First-principles data

the study of doping limits (r2SCAN, against HSE06's band edges) run on orthorhombic AlSiCN (space group Pmn2_1) finished: Fermi-level limit for hole doping, measured upward from the top of the valence band = 0.62 eV, n-type dopability limit below the conduction-band minimum (CBM) = 0.43 eV, larger of the doping-limit offsets EC − E_lim(n) and E_lim(p) − EV = 0.62 eV
the study of doping limits (r2SCAN, against HSE06's band edges) run on tetragonal CdBeSe2 (space group I-42d) finished: Fermi-level limit for hole doping, measured upward from the top of the valence band = -0.38 eV, n-type dopability limit below the conduction-band minimum (CBM) = 0.182 eV
the study of doping limits (r2SCAN, against HSE06's band edges) run on BaGa2GeS6 (space group P1) finished: Fermi-level limit for hole doping, measured upward from the top of the valence band = 1.47 eV, n-type dopability limit below the conduction-band minimum (CBM) = 1.614 eV
the study of doping limits (r2SCAN+rVV10, against HSE06's band edges) run on tetragonal ordered InAs0.2P0.8 (space group I-4) finished: Fermi-level limit for hole doping, measured upward from the top of the valence band = -0.45 eV, n-type dopability limit below the conduction-band minimum (CBM) = -0.911 eV